Simulation summary

When Cd5MgS4Te2 (No. 156) is calculated with HSE06 hybrid DFT, the formation energy is -0.8 eV per atom.
When Ca4SbAs (P4/mmm) is calculated with DFT-LDA, the formation energy is -0.9 eV per atom.
We ran PET-OMat-S (machine-learned potential) on Hf2MnFeRu4 (I4/mmm) and found that its formation energy is -0.3 eV per atom.
When Co2Ni4In2BC (No. 139) is calculated with optB88-vdW (remark: doubtful: it includes the strain energy of another functional's geometry), the formation energy is -0.1 eV per atom.